DFT results

crystal  case  method  remark  result
interstitial H at the (112)[1-10] symmetric tilt grain boundary in C11b MoSi2  one solute atom per 0.82 nm²  PBEsol  not checked against measurements  segregation energy from an interstitial site in bulk MoSi2 (negative if bound) (most stable site) -0.97 eV
tetragonal-phase MoSi2(110) / TiN(111) (Ti-terminated) coincidence interface containing interstitial C  most stable interstitial site, one solute atom per 0.71 nm², matched at 4:9 surface cells, rotated by 0.1°, TiN strained by 0.9% and 0.6%  r2SCAN  not checked against measurements; an idealized interface, with no sites tried inside the TiN  segregation energy from an interstitial site in bulk MoSi2 (negative if bound) -3.80 eV
interstitial B at the coincidence interface of tetragonal MoSi2(110) with β-Si3N4(0001)  one solute atom per 0.53 nm², matched at 3:1 surface cells, rotated by 29.9°, Si3N4 strained by 3.1% and 2.8%  RPBE  not checked against measurements; an idealized interface, with no sites tried inside the Si3N4  segregation energy from an interstitial site in bulk MoSi2 (negative if bound) (most stable site) -3.19 eV